First-principles data

crystal, space group, method, mean distance from the Se site to its 5 nearest neighbours [Å]
YAgSe₂, C2/m, r²SCAN, 2.804